Calculated properties

1. hydroxylated monoclinic HfO2(-111), with 2.3 terminal OH and 2.3 bridging OH per nm², C atom (in C4H12NSi; bonded to 3 H and C; one of 2 alike) of the adsorbed product of the step O-H* + SiH2(NEt2)2 → O-SiH2(NEt2)* + HNEt2, coverage 0.76 per nm²: HSE06 ΔSCF on r²SCAN+rVV10 geometries (remark: its lab check passed, but had no case like this; the product may have lower forms) binding energy E_b of the carbon 1s level with respect to the vacuum level of the surface without adsorbates (calibrated to one measured line) 289.81 eV
2. amorphous SiO2 surface at a coverage of 4.1 OH per nm², C atom (in C12H28HfO4; bonded to H, O and 2 C; C-O 1.41 Å, C-C 1.52 Å; one of 3 alike) of reacted Hf(OiPr)4 (split into C9H21HfO3 (on O) and C3H7O (on Si)), adsorbed at a surface density of 0.34 × 10¹⁴ per cm²: HSE06 ΔSCF on r²SCAN+rVV10 geometries (remark: its lab check passed, but had no case like this; one small patch, and a learned potential made the glass; the surface is metastable, as it has a lower form; other products may be lower) binding energy E_b of the carbon 1s level with respect to the vacuum level of the surface without adsorbates (calibrated to one measured line) 291.75 eV
3. bare β-Si3N4 (10-10) surface, C atom (bonded to 3 H, and to Si of the surface) of intact adsorbed GaMe3, adsorbed at a surface density of 0.76 × 10¹⁴ per cm²: PBEsol ΔSCF on r²SCAN+rVV10 geometries (remark: its lab check passed, but had no case like this; partly dissociated, with a bond stretched by over 18%; at best metastable, as a reacted form is lower; less sure, as electrons probably drifted into a level that the hole pulls down) binding energy E_b of the carbon 1s level with respect to the vacuum level of the surface without adsorbates (calibrated to one measured line) 291.53 eV